With HISS, we obtain for interstitial H near the interface of amorphous SiO2 on amorphous InGaZnO4 (model 2) (3.1 Å into the amorphous InGaZnO4 from interface 1, bonded to 1 O at charge +1, bonded to 1 Zn at charge -1) (remark: one site in one model; shallow levels aren't counted) a stable defect charge from VBM to CBM of amorphous InGaZnO4 of 1 e.

Calculations on Ti_Ga with added H near the a-Al2O3/a-InGaZnO4 interface (2.2 Å into the amorphous InGaZnO4 from interface 1) with HSE06 (remark: one site in one model; shallow levels aren't counted) yield a stable defect charge from VBM to CBM of amorphous InGaZnO4 of 2 e.

Calculations on interstitial hydrogen near the interface between amorphous HfO2 and the underlying amorphous InGaZnO4 (5.2 Å into the amorphous HfO2 from interface 1, bonded to 1 O at charge +1, bonded to 2 Hf at charge -1) with TASK (remark: one site in one model; shallow levels aren't counted) yield a stable defect charge from VBM to CBM of amorphous InGaZnO4 of 1 e.